Simulation summary

SevenNet-l3i5 (machine-learned potential) run on BiSb3S3Te3 [Cm], sheet, 1 layer (remark: doubtful: it includes the strain energy of another functional's geometry) finished: heat of formation = -0.22 eV atom⁻¹
SevenNet-l3i5+D3(BJ) (machine-learned potential) run on BiSb3S2Te4 [Cm, no. 8] finished: heat of formation = -0.26 eV atom⁻¹